* loss of one H atom from adsorbed CHNCH to the Pt(111) surface, leaving CHNC* and H*: RPBE//rev-vdW-DF2 forward barrier Ea,fwd, referenced to the adsorbed reactant 0.99 eV
* the aqueous cleavage of the Si-O bond of SiF3-OSiH3 (a cluster model of SiO2) by F⁻, 2 further explicit waters, etchant at 1 mol/L, associative path: DLPNO-CCSD(T)/CBS//B3LYP-D4 plus ωB97M-V/SMD solvation (remark: this method missed its lab check) Gibbs energy ΔG of the post-reactive complex relative to the reactants at infinite separation (25 °C) -33.7 kJ mol⁻¹
* monoclinic zirconia, N substituting for O (N(O)), O site with 3 Zr ligands, mean bond length 2.09 Å, net spin moment 0 μB when the charge is +1 and 1 μB when it is 0: HSE (remark: one charge is never the lowest (negative U); a lower electronic state was found; such values missed their lab check) reorganization energy in charge state +1, from the optimized geometry of charge state 0 2.43 eV
* clean (111) surface of nickel, Mo atom (in C5MoO5; bonded to 5 C and O, and to 3 Ni of the surface) of reacted Mo(CO)6 (split into C5MoO5 (on Ni) and CO (on Ni)), θ = 1.20 nm⁻²: r2SCAN ΔSCF on r2SCAN+rVV10 geometries (remark: its lab check passed, but had no case like this; its calibration, in a metal, may not carry over; other products may be lower; less sure for a transition metal in a compound) BE(Mo 3d5/2) relative to the Fermi edge with single-line experimental calibration 227.70 eV
* α-cristobalite SiO₂(101) slab terminated by 2.4 Me3SiO and 2.4 OH groups per nm² of surface, O atom (in a molecule with no bond to the surface; bonded to C and Si; one of 4 alike) of intact adsorbed Si(OEt)4, θ = 0.61 nm⁻²: r2SCAN+rVV10 (remark: one of several forms of this termination) d(O–C) 1.43 Å, d(O–Si) 1.62 Å, vertical offset Δz from the highest non-H atom of the pre-adsorption surface 1.8 Å
* aqueous-phase reaction in which HO₂⁻ oxidizes the Ge-Ge bond of the germanium model cluster Ge(OH)₂F-GeH₃, reactants plus 3 explicit H2O, etchant conc. 1 M, multistep oxidative route: ωB97M-V/SMD//B3LYP-D4 (remark: this method missed its lab check; probably too high, as this functional overestimates saddles with a long O-O bond; ωB97M-V's barriers for Ge and SiGe are far above those from measured etch rates) gas-phase electronic term ΔE‡_gas of the Gibbs energy of activation at 25 °C 96.8 kJ mol⁻¹, solvation contribution to the Gibbs free energy of activation (implicit solvent, 25 °C) -4.7 kJ mol⁻¹, contribution of the zero-point energy change to the free energy of activation at 25 °C -7.9 kJ mol⁻¹, thermal contribution to the activation enthalpy (excluding zero-point energy) at 25 °C 0.8 kJ mol⁻¹, −TΔS contribution to ΔG‡ at 25 °C -2.6 kJ mol⁻¹
* (2×1) Ge(100) with one chlorine atom chemisorbed on each atom of the surface dimers, etch step (*Ge)GeCl3 + HF(g) → *GeH + GeCl3F(g) (HF breaking the last Ge-Ge back bond; once the site has reacted with 2 Cl2), in-plane cell area of 1.28 nm²: r2SCAN+rVV10 (remark: not checked against measurements; includes the strain of a crowded layer) ΔE_ads prior to reaction (< 0 when bound) -0.42 eV
* Mg-substituted SiGe (F-43m, Si-site dopant fraction 6.25%, dopant concentration 1.5×10²¹ cm⁻³), ordered alloy, neutral dopants in a periodic supercell, undoped r2SCAN lattice parameters, without SOC: TASK on r2SCAN geometries (remark: not checked against measurements) ΔE on doping of the lowest split VBM level -0.838 eV, spectral weight of the lowest VBM-derived level 20 %, ΔE on doping of the 2nd-lowest split VBM level 0.425 eV, SW of the 2nd-lowest VBM sublevel 77 %